Calculated properties

HfHCp(NH) adsorbed on Hf/N-terminated HfN(100)
functional: rev-vdW-DF2
length of the Hf–H bond in the adsorbed state: 1.93 angstrom
length of the Hf–N bond in the adsorbed state: 1.99 angstrom